DFT results

r2SCAN-D4/SMD//B3LYP-D4 predicts that the aqueous cleavage of the Si-O bond of Si(OSiH3)(OH)2-OSiH3 (a cluster model of SiO2) by NH2O⁻ (3 further explicit waters, etchant at 1 mol/L, associative path) (remark: this method missed its lab check) has a Gibbs free energy of the reactant complex relative to the separated reactants at 25 °C of -31.9 kJ/mol, an activation free energy from the separated reactants to the first transition state (Si–O bond formation) at 25 °C of 16.9 kJ/mol, a ΔG(separated reactants → intermediate adduct) at 25 °C of -4.3 kJ/mol, a G(TS2) − G(separated reactants) for the Si–O bond-breaking step at 25 °C of 30.2 kJ/mol and a ΔG_PC relative to isolated reactants (T = 25 °C) of -20.4 kJ/mol.